Calculated properties

rev-vdW-DF2 run on Hf_Si defect 0.5 Å beneath the Si/Ti-terminated (131) surface of C54 TiSi2, Hf relaxes to an off-site position, axes chosen so that a < b < c finished: vertical offset of Hf above the highest atoms of the clean substrate = -0.17 Å, Hf displacement from the ideal lattice site = 0.80 Å, nearest Hf–Si separation = 2.70 Å, nearest Hf–Ti separation = 2.75 Å, Bader charge on Hf = 1.02 e, maximum host-atom displacement = 1.16 Å
rev-vdW-DF2 run on substitutional Hf at the Si site 0.7 Å below the Si/Ti-terminated TiSi(210) surface, cell axes ordered b < c < a finished: vertical offset of Hf above the highest atoms of the clean substrate = -0.13 Å, Hf displacement from the ideal lattice site = 0.55 Å, nearest Hf–Si separation = 2.55 Å, nearest Hf–Ti separation = 2.60 Å, Bader charge on Hf = 0.08 e, maximum host-atom displacement = 0.19 Å